the aqueous oxidation of the Si-Si bond of SiH(SiH3)2-SiH3 (a cluster model of silicon) by HO2⁻, 4 further explicit waters, etchant at 1 mol/L, multistep oxidation; LC-ωPBE-D3(BJ)/SMD//B3LYP-D4 (remark: this method missed its lab check); reactant-complex free energy at 25 °C, referenced to the free reactants: 32.4 kJ mol⁻¹; relative Gibbs energy of TS1 (Si-O formation, 25 °C, separated reactants taken as zero): 39.4 kJ mol⁻¹; G(intermediate) − G(separated reactants) with the bond still intact at 25 °C: 28.1 kJ mol⁻¹; free energy of the second transition state (Si–O bond forming, Si–Si and O–O bonds breaking, hydrogen transfer) with respect to the isolated reactants at 25 °C: 80.7 kJ mol⁻¹; G_rel of the product complex (25 °C, reference: infinitely separated reactants): -468.8 kJ mol⁻¹
the aqueous cleavage of the Sn-O bond of Sn(CH3)(OH)2-OSn(OH)2CH3 (a cluster model of a tin-oxo resist) by HO2⁻ (keeping its O-O bond), 3 further explicit waters, etchant at 1 mol/L, a path on which the metal first binds the new group; LC-ωPBE-D3(BJ)/SMD//B3LYP-D4 (remark: this method missed its lab check; includes the metal's uptake of water; the metal may hold too few waters; forms with a further bridge, which can be much lower, were left out); reactant-complex free energy at 25 °C, referenced to the free reactants: -55.0 kJ mol⁻¹; ΔG(separated reactants → TS1) for Sn-O formation with 2 H transfers at 25 °C: -21.9 kJ mol⁻¹; Gibbs free energy change from the separated reactants to the bond-intact intermediate bearing a new non-water ligand on the metal center at 25 °C: -43.5 kJ mol⁻¹; G_rel(TS2) at 25 °C (Sn–O bond rupture, isolated reactants = 0): -19.6 kJ mol⁻¹; G_rel of the product complex (25 °C, reference: infinitely separated reactants): -22.9 kJ mol⁻¹
the aqueous cleavage of the B-O bond of B(OH)F-OSi(OH)3 (a cluster model of borosilicate glass) by HF, 3 further explicit waters, etchant at 1 mol/L, associative path; DLPNO-CCSD(T)/CBS//B3LYP-D4 plus ωB97M-V/SMD solvation (remark: this method missed its lab check); reactant-complex free energy at 25 °C, referenced to the free reactants: 19.8 kJ mol⁻¹; G_rel of the product complex (25 °C, reference: infinitely separated reactants): -7.6 kJ mol⁻¹
the aqueous cleavage of the Ti-N bond of Ti(OOH)(OH)2-NHTi(OH)3 (a cluster model of titanium nitride in peroxide) by H3PO4, 3 further explicit waters, etchant at 1 mol/L, a path on which the metal first binds the new group; r2SCAN-D4/SMD//B3LYP-D4 (remark: this method missed its lab check; includes the metal's uptake of water; the metal may hold too few waters; forms with a further bridge, which can be much lower, were left out); reactant-complex free energy at 25 °C, referenced to the free reactants: -45.5 kJ mol⁻¹; relative Gibbs energy of TS1 (Ti-O formation, 25 °C, separated reactants taken as zero): 1.9 kJ mol⁻¹; Gibbs free energy change from the separated reactants to the bond-intact intermediate bearing a new non-water ligand on the metal center at 25 °C: -49.9 kJ mol⁻¹; ΔG(separated reactants → TS2) for Ti–N bond cleavage with transfer of hydrogen at 25 °C: -26.5 kJ mol⁻¹; G_rel of the product complex (25 °C, reference: infinitely separated reactants): -141.2 kJ mol⁻¹